Computed values

GGA-PBEsol predicts that scandium at the yttrium position in La$_{2}$Y$_{2}$Lu$_{2}$O$_{9}$ (P-3m1, No. 164) (1 in 6) has a substitution energy of 0.52 eV.
SG4 predicts that lithium at the mercury position (site 3 of 4) in Hg$_{4}$Zn$_{3}$Se$_{2}$Te$_{5}$ (Cm, No. 8) (1 in 12) (remark: doubtful: it includes the strain energy of another functional's geometry) has a substitution energy of -1.04 eV.